{"formula": "gaseous BOF2", "case": "name: difluorooxoboron", "xc": "binary-encounter-Bethe (BEB) theory on Hartree-Fock orbitals with an ωB97M-V threshold", "remark": "not checked against measurements", "15 eV total electron ionisation (EI) cross-section [Å²]": 0.0209, "20 eV total electron ionisation (EI) cross-section [Å²]": 0.269, "30 eV total electron ionisation (EI) cross-section [Å²]": 1.55, "50 eV total electron ionisation (EI) cross-section [Å²]": 3.14, "70 eV total electron ionisation (EI) cross-section [Å²]": 3.88, "100 eV total electron ionisation (EI) cross-section [Å²]": 4.27}
{"formula": "gaseous SiF3(OCH2CF3)", "case": "name: trifluoro(2,2,2-trifluoroethoxy)silane", "xc": "binary-encounter-Bethe (BEB) theory on Hartree-Fock orbitals with an ωB97M-V threshold", "remark": "not checked against measurements", "15 eV total electron ionisation (EI) cross-section [Å²]": 0.130, "20 eV total electron ionisation (EI) cross-section [Å²]": 0.854, "30 eV total electron ionisation (EI) cross-section [Å²]": 4.33, "50 eV total electron ionisation (EI) cross-section [Å²]": 8.71, "70 eV total electron ionisation (EI) cross-section [Å²]": 10.7, "100 eV total electron ionisation (EI) cross-section [Å²]": 11.7}
{"formula": "gaseous RuF4", "case": "name: ruthenium tetrafluoride", "xc": "binary-encounter-Bethe (BEB) theory on Hartree-Fock orbitals with an ωB97M-V threshold", "remark": "not checked against measurements; Hartree-Fock's electronic state may differ from DFT's", "15 eV total electron ionisation (EI) cross-section [Å²]": 0.162, "20 eV total electron ionisation (EI) cross-section [Å²]": 0.821, "30 eV total electron ionisation (EI) cross-section [Å²]": 3.08, "50 eV total electron ionisation (EI) cross-section [Å²]": 5.71, "70 eV total electron ionisation (EI) cross-section [Å²]": 6.89, "100 eV total electron ionisation (EI) cross-section [Å²]": 7.55}
{"formula": "gaseous TaF4(NCO)", "case": "name: tetrafluoro(isocyanato)tantalum", "xc": "binary-encounter-Bethe (BEB) theory on Hartree-Fock orbitals with an ωB97M-V threshold", "remark": "not checked against measurements; Hartree-Fock's electronic state may differ from DFT's", "15 eV total electron ionisation (EI) cross-section [Å²]": 0.223, "20 eV total electron ionisation (EI) cross-section [Å²]": 1.04, "30 eV total electron ionisation (EI) cross-section [Å²]": 4.26, "50 eV total electron ionisation (EI) cross-section [Å²]": 7.88, "70 eV total electron ionisation (EI) cross-section [Å²]": 9.51, "100 eV total electron ionisation (EI) cross-section [Å²]": 10.3}